Simulation summary

RPBE//rev-vdW-DF2 gives CH3 on θ-CuAl2(101), Al/Cu termination (remark: the same calculation in rev-vdW-DF2 missed its lab check on binding energies) an adsorption free energy in the harmonic approximation at 200 °C and 10 Pa of -0.62 eV, an adsorption free energy in the harmonic approximation at 300 °C and 10 Pa of -0.40 eV and an adsorption free energy in the harmonic approximation at 400 °C and 10 Pa of -0.17 eV.
optB88-vdW//rev-vdW-DF2 gives AlHCl2 adsorbed on Al/Cu-terminated η2-CuAl(001) (axes b < c < a) (remark: the same calculation in rev-vdW-DF2 missed its lab check on binding energies) an adsorption free energy in the harmonic approximation at 200 °C and 10 Pa of -0.86 eV, an adsorption free energy in the harmonic approximation at 300 °C and 10 Pa of -0.60 eV and an adsorption free energy in the harmonic approximation at 400 °C and 10 Pa of -0.35 eV.
RPBE//rev-vdW-DF2 gives C2H4 on Al-terminated Ni2Al3(10-11) (remark: the same calculation in rev-vdW-DF2 missed its lab check on binding energies) an adsorption free energy in the harmonic approximation at 200 °C and 10 Pa of 0.04 eV, an adsorption free energy in the harmonic approximation at 300 °C and 10 Pa of 0.29 eV and an adsorption free energy in the harmonic approximation at 400 °C and 10 Pa of 0.53 eV.